Relaxed structures from a DFT study of the reaction SiH3CH3* → SiH2CH3* + H* on Si-terminated tetragonal WSi2(112) precovered with 4.0 N(CH3)2 per nm²

They can include metastable forms and reference structures, such as a clean host or a free molecule. Learned potentials proposed many of the starting structures, and made any amorphous part.

A slab (C10H30N5Si60W24), relaxed in rev-vdW-DF2 with the first 48 atoms held:
129
Lattice="12.8777 0 0 -3.2607 9.6582 0 0 0 27.5" pbc="T T F"
Si 3.079 3.092 6
Si 9.518 3.092 6
Si -0.154 6.311 6
Si 6.285 6.311 6
Si 3.051 9.531 6
Si 9.49 9.531 6
Si 5.51 2.3 6.67
Si 11.949 2.3 6.67
Si 2.276 5.519 6.67
Si 8.715 5.519 6.67
Si -0.957 8.739 6.67
Si 5.482 8.739 6.67
W 1.479 1.485 7.322
W 7.918 1.485 7.322
W 4.685 4.705 7.322
W 11.124 4.705 7.322
W 1.451 7.924 7.322
W 7.89 7.924 7.322
Si 3.887 0.671 7.973
Si 10.326 0.671 7.973
Si 0.654 3.89 7.973
Si 7.093 3.89 7.973
Si 3.86 7.109 7.973
Si 10.299 7.109 7.973
Si 3.085 3.098 8.643
Si 9.524 3.098 8.643
Si -0.148 6.317 8.643
Si 6.29 6.317 8.643
Si 3.057 9.537 8.643
Si 9.496 9.537 8.643
W 5.493 2.283 9.294
W 11.932 2.283 9.294
W 2.26 5.503 9.294
W 8.699 5.503 9.294
W -0.973 8.722 9.294
W 5.465 8.722 9.294
Si 1.462 1.468 9.946
Si 7.901 1.468 9.946
Si 4.668 4.688 9.946
Si 11.107 4.688 9.946
Si 1.435 7.907 9.946
Si 7.874 7.907 9.946
Si 3.893 0.676 10.616
Si 10.332 0.676 10.616
Si 0.66 3.896 10.616
Si 7.099 3.896 10.616
Si 3.866 7.115 10.616
Si 10.304 7.115 10.616
W 3.081 3.097 11.26
W 9.523 3.092 11.261
W -0.147 6.311 11.261
W 6.287 6.315 11.257
W 3.061 9.533 11.251
W 9.488 9.542 11.266
Si 5.499 2.309 11.889
Si 11.941 2.308 11.895
Si 2.278 5.514 11.883
Si 8.716 5.527 11.883
Si -0.96 8.743 11.887
Si 5.485 8.739 11.871
Si 7.905 1.467 12.746
Si 1.472 1.461 12.771
Si 4.66 4.665 12.804
Si 11.107 4.667 12.798
Si 1.43 7.886 12.764
Si 7.879 7.888 12.775
W 3.909 0.679 13.134
W 7.12 3.914 13.143
W 10.32 7.128 13.143
W 10.344 0.697 13.169
W 0.684 3.913 13.17
W 3.885 7.133 13.164
Si 3.017 9.473 13.834
Si 3.075 3.001 13.882
Si 9.497 3.047 13.874
Si 6.275 6.227 13.869
Si -0.178 6.254 13.863
Si 9.504 9.476 13.865
Si 5.63 8.666 14.332
Si 5.821 2.149 14.504
Si -0.693 2.2 14.528
Si 2.425 5.482 14.516
Si 8.895 5.488 14.502
Si -0.686 8.622 14.517
N 8.729 5.609 16.229
H 2.146 1.081 16.255
N 5.821 2.078 16.257
N 11.933 2.2 16.264
H -1.049 4.308 16.297
N 2.489 5.49 16.256
H 3.779 7.149 16.325
H 9.664 7.494 16.315
N -0.73 8.665 16.262
H 4.927 3.978 16.396
H 11.768 0.11 16.503
H 1.29 3.775 16.502
H 7.674 3.792 16.467
H 6.867 0.273 16.57
H -0.446 6.604 16.573
H 5.116 0.154 16.912
C 11.485 3.441 16.881
H 10.379 3.489 16.926
C 8.98 6.868 16.907
C 2.227 0.243 16.964
C 6.001 0.822 16.971
H 10.302 1.016 16.965
C 11.413 1.04 16.968
C 4.996 3.04 16.968
C 7.867 4.734 16.999
C 3.266 6.459 17.009
H 3.965 2.665 17.121
C 1.774 4.556 17.105
H 8.036 7.432 17.064
C -0.498 7.542 17.145
H 6.889 5.219 17.2
H 1.268 0.161 17.511
H 4.027 5.954 17.636
H 3.013 0.49 17.703
H 0.999 5.071 17.703
H 2.619 7.052 17.684
H 0.456 7.658 17.697
H 2.467 4.069 17.817
H -1.003 3.528 17.912
H 9.428 6.686 17.901
H -1.305 7.445 17.895
H 6.205 1.032 18.036
H 11.753 1.054 18.02
H 5.43 3.266 17.96
H 8.33 4.5 17.977
